{"formula": "Ir–ring bond cleavage in adsorbed Ir(cyclo[CH2CHCHCHCHCH]) on Ir(100), giving Ir* and cyclo[CH2CHCHCHCHCH]*", "xc": "rev-vdW-DF2", "remark": "an earlier saddle may be higher", "Ir-C bond length in the transition state (breaking bond) [Å]": 3.10, "magnitude of the imaginary vibrational wavenumber at the saddle point, slab kept rigid [cm⁻¹]": 61, "net charge on the adsorbate at the saddle point (Bader partitioning) [e]": -0.27, "zero-point energy correction to the forward activation energy [eV]": -0.11}